First-principles data

Cr substituting for S in free-standing monolayer 2H-MoS2 / rev-vdW-DF2 (remark: not checked against measurements) / neutral defect formation energy referenced to bcc Cr and α-S: 4.25 eV